Simulation summary

r2SCAN+rVV10 predicts that the reaction Si-H + NH3 → Si-NH2 + H2 of one molecule with one Si-H bond in amorphous SiCN:H dielectric whose H atomic fraction is 39% (represented by Si36N22C28H54) (at one 1.49 Å bond picked as typical, with the attacked Si bonded to 1 H and 3 C, and the leaving H to 1 Si, before the molecule comes) (remark: the glass is a bond-switching model) has a Bader charge of the attacked Si of 2.74 e and a Bader charge of the leaving H of -0.67 e.